Formula & Symmetry & Method & Result \\
\hline
rutile MoO2 & P42/mnm & r2SCAN & density of states within about 0.2 eV of the Fermi level 0.207 states/eV per atom; spin polarisation near the Fermi level 100 %; largest spin moment on one atom 1.365 μB \\
Hf$_2$GaP & Cmcm, no. 63 & PET-OMat-S (machine-learned potential) & bulk modulus 130 GPa \\
Fe$_2$CoSn$_3$ & Cmmm, no. 65 & HSE06 & net moment 1.26 μB/atom \\
Cu5SnSb & P4/mmm & r2SCAN & density 8.473 g/cm³; mean distance to the nearest neighbour 2.668 Å; lattice constant a 3.826 Å; lattice constant c 7.474 Å; mean distance from the Cu site to its first shell of neighbours 2.691 Å \\